Calculated properties

crystal	space group	case	theory	remark	result
Cu1 Ni2 Pt1	#123	-	r2SCAN	-	density 12.93 g/cm³; mean distance to the nearest neighbour 2.567 Å; mean distance from Ni to its 12 nearest neighbours 2.575 Å; mean distance from Cu to its 12 nearest neighbours 2.575 Å
In1 Nb5	#189	on the lattice of Zr5In	r2SCAN	-	density of states within about 0.2 eV of the Fermi level 1.318 states/eV per atom; Drude plasma energy (mean over directions) 3.042 eV; Drude plasma energy (in the basal plane) 2.734 eV; Drude plasma energy (along c) 3.581 eV; resistivity times mean free path, ρλ (mean over directions) 13.91 10⁻¹⁶ Ω m²; resistivity times mean free path, ρλ (in the basal plane) 17.43 10⁻¹⁶ Ω m²
As3 Ga2 In2 N1	#156	-	PBEsol	-	formation energy 0.05 eV per atom
antiperovskite Sr₃SnO	-	-	HSE06	-	calculated smallest direct gap 0.179 eV
Cu1 Sb3 Ta2	#115	-	LDA	-	elastic constant C33 275.3 GPa; elastic constant C44 89.94 GPa; Poisson's ratio (Hill average) 0.258; longitudinal speed of sound in a polycrystal 4.770 km/s; transverse speed of sound in a polycrystal 2.722 km/s; elastic Debye temperature 337.8 K
Au1 Hf1 Zr2	#123	-	r2SCAN	-	lowest optical phonon at the zone centre (negative if imaginary) 71.90 cm⁻¹
RbCaH3	Pm-3m	-	G0W0+BSE	-	binding energy of the lowest direct exciton 0.659 eV; refractive index at 589 nm with excitons 1.777
As1 N1 Y2	#123	at 2.5 GPa	MACE-MPA-0 (machine-learned potential)	without LO-TO splitting	highest zone-center phonon 288 cm⁻¹
Mg1 Sr2 Te3	#164	-	r2SCAN	-	volume 33.7 Å³ per atom
Co1 Ir5	#123	-	PBEsol	-	magnetic moment 0.21 μB per atom
C2 Ge1 Sc6 Si1	#225	-	SevenNet-0 (machine-learned potential)	-	lowest optical phonon at the zone centre (negative if imaginary) -95.17 cm⁻¹
La1 Na1 Se2	#166	-	WC	-	volume 28.0 Å³ per atom
SrCaMg4Zn2Sn2	Amm2	-	HSE12	-	calculated band gap 0.00 eV
Co1 W1	#51	+0.75% biaxial strain in the (001) plane	r2SCAN	-	volume 12.9 Å³ per atom
C2 Ta1 W2	#12	-	r2SCAN	-	density of states within about 0.4 eV of the Fermi level 0.380 states/eV per atom; highest zone-centre vibration of the computed cell 691.1 cm⁻¹
LaYGa2Si2	P-3m1	-	PET-OMat-S (machine-learned potential)	-	elastic constant C44 63.49 GPa; Poisson's ratio (Hill average) 0.213; longitudinal speed of sound in a polycrystal 4.957 km/s; transverse speed of sound in a polycrystal 2.993 km/s; elastic Debye temperature 355.0 K